{"formula": "beta-Ga2O3", "case": "S substituting for O next to an O vacancy, at O sites with 3 Ga neighbors (average 1.91 Å) and 3 Ga neighbors (average 1.87 Å), spin moment 1 μB in the +1 charge state and 0 μB in the 0 charge state, with the +1 charge state in a metastable structure", "xc": "HISS + one-dimensional multiphonon theory with HSE06 coupling", "remark": "one charge is never the lowest (negative U); other routes probably dominate; such values missed their lab check badly, and real capture can be far faster", "direct multiphonon-emission cross section for conduction-band electron capture at room temperature, q = +1 [cm²]": 4e-16}